monoclinic hafnia, S substituting for O complexed with a vacant O site / PBE0 (remark: S_O–v_O(+6) is lower with its parts further apart; S_O–v_O(+6) has rearranged away from the named sites; S_O–v_O(+6) may not be converged; the host may rearrange around S_O–v_O(+6); a level of S_O–v_O may be missing) / pair binding energy for (S_O–Va_O)⁺⁶ from S_O⁺⁴ + Va_O⁺² (positive if bound) -1.06 eV
C-type yttria, Ca substituting for Y complexed with the H interstitial / DFT-r2SCAN / pair binding energy for (Ca_Y–H_i)⁰ from Ca_Y⁻¹ + H_i⁺¹ (positive if bound) 0.47 eV / pair binding energy for (Ca_Y–H_i)⁻² from Ca_Y⁻¹ + H_i⁻¹ (positive if bound) -0.28 eV